{"formula": "Pr₅As₂O₁₀Cl", "sg": "C2/m", "xc": "r²SCAN", "remark": "without LO-TO splitting", "top zone-centre optical mode [cm⁻¹]": 753}
{"formula": "K(IF5)2(HF2)", "sg": "I4/mcm", "xc": "r²SCAN", "remark": "has imaginary modes; without LO-TO splitting", "top zone-centre optical mode [cm⁻¹]": 1350}
{"formula": "SrSb2F12", "sg": "P-1", "xc": "r2SCAN+rVV10", "remark": "without LO-TO splitting", "top zone-centre optical mode [cm⁻¹]": 714}
{"formula": "Y₂Ni₂Ga", "sg": "Immm", "xc": "r²SCAN", "remark": "without LO-TO splitting", "top zone-centre optical mode [cm⁻¹]": 205}
{"formula": "calcium pentahydridoaluminate (CaAlH₅)", "sg": "P2₁/c", "xc": "r²SCAN", "remark": "without LO-TO splitting", "top zone-centre optical mode [cm⁻¹]": 1804}
{"formula": "Ca₅Al₂Si₂N₈", "sg": "Pbcn", "xc": "r²SCAN", "remark": "without LO-TO splitting", "top zone-centre optical mode [cm⁻¹]": 948}
{"formula": "In₂Sn₂S₅", "sg": "C2/m", "xc": "r2SCAN+rVV10", "remark": "without LO-TO splitting", "top zone-centre optical mode [cm⁻¹]": 340}
{"formula": "In₂Ga₃P₃S₃", "sg": "Pmm2", "xc": "r²SCAN", "remark": "without LO-TO splitting", "top zone-centre optical mode [cm⁻¹]": 387}